1. orthorhombic MgZn2Sn5O8 (#25): LDA electron band mass 0.62 m_e
2. Cu2HgSiSSe3 (Cm): PBEsol+U electron band mass 0.09 m_e
3. monoclinic Sr2Pb4TeSe5 (#5): PBEsol (remark: doubtful) electron band mass 0.20 m_e
4. monoclinic BiSb5Se9 (#8): r2SCAN+D3(BJ) (remark: doubtful: the gap is so narrow that the bands may be inverted) electron band mass 0.14 m_e
5. monoclinic SrAsO3 (#12): PBEsol+D3 (remark: doubtful) electron band mass 0.27 m_e
6. monoclinic Sb2STe2 (#6), sheet, thickness 1 layer: r2SCAN+D3(BJ) electron band mass 0.15 m_e
7. triclinic K4H4SeS3 (#1): PBEsol electron band mass 0.49 m_e
8. BeZn3SeTe3 (Cm): vdW-DF3-opt1 electron band mass 0.13 m_e
9. trigonal Ca2In2S5 (#164): r2SCAN+D3(BJ) electron band mass 0.23 m_e
10. rhombohedral SbAt3 (#148), sheet, 3-layer-thick film: r2SCAN+D3(BJ) electron band mass 0.25 m_e
11. triclinic H2InCl5 (#1): r2SCAN+D3(BJ) electron band mass 0.82 m_e
12. orthorhombic In2AlNP2 (#44): LAK electron band mass 0.15 m_e
13. monoclinic Cs8AgAu3Bi4 (#12): r2SCAN electron band mass 0.23 m_e
14. monoclinic LiH2N (#15): HISS electron band mass 0.58 m_e
15. BaAl2Po4 (I422): PBEsol electron band mass 0.24 m_e
16. orthorhombic Sc2S2BrI (#25), sheet, thickness 1 layer: r2SCAN+D3(BJ) (remark: doubtful) electron band mass 0.95 m_e
17. monoclinic Ge2Sb2S2Te3 (#8): rev-vdW-DF2 (remark: doubtful) electron band mass 0.23 m_e
18. rhombohedral strontium diiodide (#166): mBEEF electron band mass 0.72 m_e
19. KInSbH (R3m): MS-PBEl electron band mass 0.07 m_e
20. monoclinic SrLaCuTe3 (#11): WC electron band mass 0.46 m_e
21. monoclinic BiInSb2Se6 (#8): rVV10 electron band mass 0.23 m_e
22. Ag2ZnSnS4 (Pmc21): r2SCAN-L electron band mass 0.14 m_e
23. LaBiIn2O6 (Pmn21): PBEsol electron band mass 1.00 m_e
24. LiTa3O8 (P21/c): PBEsol electron band mass 1.67 m_e
25. rhombohedral BST 50/50 (#160): LDA electron band mass 0.58 m_e
26. monoclinic InGa3Te2Se2 (#8): r2SCAN+D3(BJ) electron band mass 0.12 m_e
27. 3R-Lu2CCl2, sheet, 2-layer-thick film: TM electron band mass 0.31 m_e
28. trigonal Cs2LiIrBr6 (#164): TASK (remark: doubtful) electron band mass 1.82 m_e
29. Li2Sr2AsP (Pmc21): PBEsol electron band mass 0.47 m_e
30. monoclinic Sr2Ag2ZrSe2S3 (#12): r2SCAN electron band mass 0.52 m_e
31. Cs2AgIrCl6 (Fm-3m): optB88-vdW electron band mass 0.38 m_e
32. monoclinic Na2ScSbSe4 (#10): r2SCAN (remark: doubtful) electron band mass 0.35 m_e